DFT results

| crystal | symmetry | case | method | remark | result |
|---|---|---|---|---|---|
| amorphous oxide with a metal composition of In:Ga:Zn = 3:1:1 | - | O atom (bonded to 2 In and 1 Ga; 3.08 Å from the defect) at an O vacancy holding one H (charge +1; as H on metal; the missing O was bonded to 2 In and 1 Ga; nearest metals Ga at 1.6 Å, In at 2.2 Å, In at 2.6 Å, In at 3.2 Å and In at 3.6 Å) | LAK on r²SCAN geometries | such values missed their lab check; a learned potential made the glass | ¹⁷O QCC (C_Q) 5.03 MHz |
| the gas-phase dissociative electron attachment e⁻ + GeMe2Cl → GeMe2⁻ + Cl | - | - | CCSD(T)//ωB97X-D3(BJ) | not checked against measurements | reaction threshold energy from thermochemistry at 0 K 2.55 eV |
| B4 ZnO | - | H-Cu pair (H_i–Cu_Zn), charge +1, Cs symmetry, atom: the defect's H, with 1 O and 1 Cu as neighbours | DFT (r2SCAN) | - | ωE (stiffest axis, all other atoms clamped) 3444 cm^-1; Einstein wavenumber along the intermediate principal axis (all other atoms fixed) 654 cm^-1; Einstein-oscillator wavenumber ν̃_E for one atom vibrating along its axis of smallest force constant in an otherwise rigid lattice 633 cm^-1 |
| alpha-Ta5Si3 | I4/mcm | r2SCAN structure | r²SCAN + SOC + Boltzmann transport with a constant relaxation time | the same calculation in r2SCAN missed its lab check on Hall coefficients for a constant mean free path | low-field Hall coefficient R0 for H ∥ a at T = 295 K -5.32 ×10⁻¹⁰ m³/C; 295 K low-field ordinary Hall coefficient (B along c, electrons negative, holes positive) -7.48 ×10⁻¹⁰ m³/C; ordinary ⟨RH⟩ (295 K, B → 0, orientation average) -6.04 ×10⁻¹⁰ m³/C |